DFT results

crystal & system & functional & remark & result \\
\hline
bare a-HfO$_{2}$ & reaction Hf(NMe2)4 → Hf(NMe2)3* + NMe2* (Hf(NMe2)4 = tetrakis(dimethylamido)hafnium) at a full inhibitor layer of butanethiol (bound by BuSH → C4H9S* + H*; 0.8 per nm²), 1.19 nm² cell & r²SCAN+rVV10 & an unconfirmed saddle; one patch of a glass that a learned potential made & Bader charge of the reacting O atom at the transition state -1.35 e; Bader charge of the reacting N atom at the transition state -1.24 e \\
a-SiO$_{2}$ with an OH site density of 4.1 sites/nm² & bis(hexafluoroacetylacetonato)copper adsorbed on a full inhibitor layer of (dimethylamino)trimethylsilane (bound by SiMe3(NMe2) + H* → SiC3H9* + C2H7N; 2.8 per nm²), less one molecule per cell,, 1.45 nm² cell & r²SCAN+rVV10 & not checked against measurements; one patch of a glass that a learned potential made; the slab has a lower form & energy change on adsorption of the intact molecule (negative if bound) -1.01 eV \\
clean (110) surface of tungsten & reaction [C8H17S]* + MoCl5 → Cl* + [C8H17S]MoCl4* at a full inhibitor layer of 1-octanethiol (bound by OctSH → C8H17S* + ½ H2; 6.1 per nm²), less one molecule per cell,, 1.48 nm² cell, gas at 10 Pa & transition-state theory on optB88-vdW//r²SCAN+rVV10 & not checked against measurements; from a constrained structure, not a true saddle; the adsorbed precursor is ionized, so this holds only at about one per cell; the separated products may be too high; the top may be a constrained point on the way into the layer; with estimated vibrations & lg(r$_{net}$ / s⁻¹) per site, competing pathways excluded, T = 250 °C 1.6; lg(r$_{net}$ / s⁻¹) per site, competing pathways excluded, T = 400 °C 1.0; lg(r$_{net}$ / s⁻¹) per site, competing pathways excluded, T = 550 °C 0.7 \\
clean (111) surface of copper & (tert-butylimido)tris(dimethylamido)tantalum adsorbed on a full inhibitor layer of butanethiol (bound by BuSH → C4H9S* + ½ H2; 6.1 per nm²), less one molecule per cell,, 1.48 nm² cell, gas at 10 Pa & transition-state theory on rev-vdW-DF2//r²SCAN+rVV10 & not checked against measurements; with estimated vibrations & log₁₀ of the equilibrium fractional surface coverage of the undissociated molecule at 250 °C, reactions excluded -11.1 \\
Mo(110), with half a layer of O in threefold hollows (2×1) & reaction [C6H6N]* + MoO2Cl2 → Cl* + [C6H6N]MoO2Cl at a full inhibitor layer of aniline (bound by aniline → C6H6N* + ½ H2; 3.9 per nm²), less one molecule per cell,, 1.82 nm² cell, gas at 10 Pa & transition-state theory on r²SCAN+rVV10 & not checked against measurements; a lower path may exist; from a constrained structure, not a true saddle; the top may be a constrained point on the way into the layer; with estimated vibrations & Arrhenius activation energy at 400 °C, relative to the adsorbed state 1.94 eV; log10 of the attempt frequency for reaction from the adsorbed state in s⁻¹ at 400 °C 13.6; decadic logarithm of the rate coefficient in s⁻¹ for reaction out of the adsorbed state at 400 °C -0.9; log10 of the reactive uptake coefficient at 400 °C -3.5 \\
clean TiN(100) surface & (ethylcyclopentadienyl)(pyrrolyl)ruthenium adsorbed on a full inhibitor layer of acetic acid (bound by AcOH → C2H3O2* + ½ H2; 5.6 per nm²), less one molecule per cell,, 1.78 nm² cell & transition-state theory on r²SCAN+rVV10 & not checked against measurements; its electronic state is in doubt; with estimated vibrations & Arrhenius parameter E$_{a}$ of molecular desorption at 250 °C 1.39 eV; log10 of the prefactor of molecular desorption in s⁻¹ at 250 °C 17.9; log10 of the rate coefficient for molecular desorption in s⁻¹ at 150 °C 1.3; log10 of the rate coefficient for molecular desorption in s⁻¹ at 250 °C 4.5; log10 of the rate coefficient for molecular desorption in s⁻¹ at 350 °C 6.6 \\
clean (0001) surface of ruthenium & (1,3-cyclohexadiene)(methylcyclopentadienyl)iridium adsorbed, 1.01 nm² cell, gas at 10 Pa & transition-state theory on optB88-vdW//r²SCAN+rVV10 & not checked against measurements; crowded by its periodic images; the adsorbed molecule has a nearly broken bond & log₁₀ of the equilibrium fractional surface coverage of the undissociated molecule at 250 °C, reactions excluded 0.0 \\
bare cubic TaN(100), distorted & HfCl4 adsorbed on a full inhibitor layer of acetic acid (bound by AcOH → C2H3O2* + ½ H2; 5.2 per nm²), less one molecule per cell,, 1.54 nm² cell, gas at 10 Pa & transition-state theory on r²SCAN+rVV10 & not checked against measurements; its electronic state is in doubt; the ideal slab's distortion is peculiar to this cell; with estimated vibrations & log₁₀ of the equilibrium fractional surface coverage of the undissociated molecule at 250 °C, reactions excluded 0.0 \\
a-WO$_{3}$ with 4.1 OH/nm² (W native oxide model) & reaction O-H* + MoO2Cl2 → O-MoO2Cl* + HCl at a full inhibitor layer of trimethoxy(propyl)silane (bound by Si(nPr)(OMe)3 + H* → SiC5H13O2* + CH4O; 2.0 per nm²), less one molecule per cell,, 1.46 nm² cell & rev-vdW-DF2//r²SCAN+rVV10 & not checked against measurements; one patch of a glass that a learned potential made & reaction energy with the products still adsorbed, referenced to the separated reactants -0.39 eV \\
clean (111) surface of platinum & reaction C2H3O2* + H2O → AcOH + OH* at a full inhibitor layer of acetic acid (bound by AcOH → C2H3O2* + ½ H2; 7.2 per nm²), 1.67 nm² cell & r²SCAN+rVV10 & - & Bader charge of the reacting H atom at the transition state 0.65 e \\
a-Si$_{3}$N$_{4}$ with 4.3 NH$_{2}$/nm² and 4.3 NH/nm² & tricarbonyl(trimethylenemethane)ruthenium adsorbed on a full inhibitor layer of 1,2-ethanedithiol (bound by ethanedithiol + NH2* → C2H5S2* + NH3; 3.4 per nm²), 1.16 nm² cell & transition-state theory on optB88-vdW//r²SCAN+rVV10 & not checked against measurements; one patch of a glass that a learned potential made; the reference layer relaxed to a lower form; the slab has a lower form; with estimated vibrations & log10 of the rate coefficient for molecular desorption in s⁻¹ at 150 °C 10.8; log10 of the rate coefficient for molecular desorption in s⁻¹ at 250 °C 12.1; log10 of the rate coefficient for molecular desorption in s⁻¹ at 350 °C 13.0 \\